Calculated properties

| Crystal | Space group | Functional | Result |
|---|---|---|---|
| YRh₂PdGa₄ | R-3m, #166 | DFT-r2SCAN | volume 16.6 A^3/atom |
| BiIn₂Se₄ | P4/nnc, #126 | r2SCAN+rVV10 | Pugh's ratio B/G 1.43; longitudinal speed of sound 2.66 km/s; transverse acoustic velocity 1.60 km/s; Debye sound velocity vD 1.77 km/s; Debye temperature 170 K; theoretical minimum κL 0.34 W m-1 K-1 |